Br4I2NaRb2Rh (C2/m); PBEsol; bulk modulus: 10 GPa
CdHgSe4Zn2 (I-4); PBEsol; bulk modulus: 58 GPa
Cd2InKSe4 (I-42m); HSE06 (remark: doubtful: it relaxed to a cell whose proportions differ from the given one's by over 8%); bulk modulus: 35 GPa
Cu3K2P2Rb (R-3m); MACE-MPA-0 (machine-learned potential); bulk modulus: 21 GPa
Al5As5GaSb (P3m1); PET-OMat-S (machine-learned potential); bulk modulus: 62 GPa
AgPtTi (I4mm); PBEsol; bulk modulus: 171 GPa
H6IrNaPb (P3m1); LDA; bulk modulus: 28 GPa
Al2CuTi (P4/mmm); r2SCAN; bulk modulus: 127 GPa
C2Sc2W (C2/c); MACE-MPA-0 (machine-learned potential); bulk modulus: 162 GPa
AgCu (P4/mmm); PET-OMAD-S (machine-learned potential); bulk modulus: 131 GPa
FrAlO2 (Fd-3m); PBEsol; bulk modulus: 98 GPa
TaNb5As2P4 (P1); PET-MAD-S 1.6 (machine-learned potential); bulk modulus: 166 GPa